DFT results

## tetragonal perovskite lead titanium oxide, neutral V<sub>O</sub> (1-fold site), calculated in a cell of 30 atoms
DFT-r2SCAN results
calculated maximum gap around the Fermi energy: 1.521 eV
calculated E<sub>LUMO</sub> − E<sub>HOMO</sub>: 0.621 eV